DFT results

formula	space group	case	method	mean atomic volume [Å3/atom]
LiMgPdSb	No. 216	-	r2SCAN+rVV10	17.0
ZrNb(PO4)3	R3c	-	HSE06	14.8
Sc3Te	No. 63	-	PBEsol	22.8
Cu8Ga7OsO16	P1	-	r²SCAN	11.6
antiperovskite Sr3SnO	-	-	HSEsol	26.4
Ag8Cu8Zn8Sn7ReSe32	No. 82	-	r2SCAN+rVV10	24.1
ReCu72Si23	P-6m2	no spin	r²SCAN	11.7
Hg3Cd8FeTe12	No. 1	-	r2SCAN+rVV10	34.0